First-principles data

* AuIn8Bi2, (100) film, about 8 Å thick (on the ordered crystal's own axes), with Sn for the outermost In: r²SCAN workfunction 4.26 eV
* (112̄0)-oriented CaYSeS surface in R3m, slab thickness = 7.9 Å: GGA-PBEsol workfunction 2.65 eV